Calculated properties

formula & symmetry & method & remark & mixing energy relative to RaSrSeTe and RaCaSeTe in the R3m structure [meV/atom] \\
\hline
CaRa3Se3Sr2Te3 & Cm & HSE06 & doubtful: it includes the strain energy of another functional's geometry & 3.371 \\